First-principles data

When ordered Sc0.6Ga0.4N (space group R-3m) is calculated with HSEsol, the calculated Eg is 1.98 eV.
When AlInPAs (space group Pm) is calculated with RPBE, the CBM effective mass is 0.14 m_0.
We ran r2SCAN+rVV10+SOC on the (010) surface of PtNiSi2 (space group Pmc21) (5.9 Å film) and found that its workfunction is 4.85 eV.
When CdZn5S4Se2 (space group Cm) is calculated with DFT-PBEsol, the theoretical density is 4.776 g/cm3, the average distance from each atom to its closest neighbor is 2.355 Å, the a is 12.97 Å, the unit-cell parameter b is 3.886 Å, the lattice constant c is 11.06 Å and the β (conventional cell) is 115.2 °.
We ran DFT-r2SCAN on the P_B[0] defect (next to 2 N) in B3NP2 (space group Imm2) (supercell size: 30 atoms) (remark: doubtful: the result may have an error that comes from the set-up or the analysis) and found that its mean outward NN displacement Δr around the defect is 0.416 Å.
We ran DFT (LDA) on a neutral O vacancy (site 4 of 4) in Re3MoO12 (space group P4/mmm) (32-atom cell) and found that its density of electronic states g(E) within roughly 0.4 eV on either side of the Fermi level is 0.272 states/eV per atom.
When the N_O defect in cuprite cuprous oxide (substituted fraction x = 1/8) is calculated with DFT-r2SCAN, the calculated maximum gap around the Fermi energy is 0.815 eV and the calculated energy separation between the highest filled and lowest empty states is 0.000 eV. Experimentally, undoped Cu2O (Pn-3m) has a band gap of 2.1 eV (298 K).
We ran PW91 on the scandium aluminum gallium nitride Sc2Al3GaN6 (space group Cm) (remark: doubtful: it includes the strain energy of another functional's geometry) and found that its formation energy is -1.19 eV per atom.
We ran DFT-PBE on a (001) film of PdAu2 (about 12 Å thick, with Li for the outermost Au) and found that its density of electronic states g(E) within roughly 0.2 eV on either side of the Fermi level is 0.328 states/eV per atom.
We ran DFT-PBE on the (010) surface of Bi4PO4Cl (space group C2/m) (3.8 Å film) and found that its ionisation energy is 4.29 eV.
When the Pb_Al defect (4-fold site) in calcium indium aluminum arsenide CaInAl2As (space group P3m1) (substituted fraction x = 1/12) is calculated with DFT (LDA), the density of electronic states g(E) within roughly 0.4 eV on either side of the Fermi level is 0.398 states/eV per atom.
When the Cl_S defect in ordered MoS0.5Se1.5 (space group P-6m2) (substituted fraction x = 1/6) is calculated with SevenNet-l3i5+D3(BJ) (machine-learned potential), the substitution energy is 0.29 eV.
We ran DFT-PBEsol on the (10-10) surface of wurtzite InAs (space group P63mc) (3.7 Å film) and found that its ionisation energy is 5.08 eV. Measurements on InAs (F-43m) find an ionisation energy of 5.31 eV (photothreshold).
We ran PW91 on the beryllium zinc oxide Be3ZnO4 (space group I-42m) (ε_biaxial = +0.5%, strain plane (001)) and found that its calculated maximum gap around the Fermi energy is 4.483 eV and its calculated energy separation between the highest filled and lowest empty states is 4.483 eV.
We ran SevenNet-0 (machine-learned potential) on a (11-20)-oriented surface of lanthanum yttrium oxide LaY3O6 (space group P3m1) (3.7 Å slab) and found that its surface formation energy is 0.99 J/m2.
When ordered Hf0.5Ti0.5O2 (001) (space group C2/m) (19.6 Å slab) is calculated with DFT-r2SCAN, the ionisation energy is 7.00 eV.